## InGaBAl3P6 (space group Cm)
DFT-PBE results
remark: doubtful: it includes the strain energy of another functional's geometry
excess enthalpy over a mechanical mixture of Cm InGa<sub>2</sub>Al<sub>3</sub>P<sub>6</sub> and Cm InB<sub>2</sub>Al<sub>3</sub>P<sub>6</sub>: 30.54 meV per atom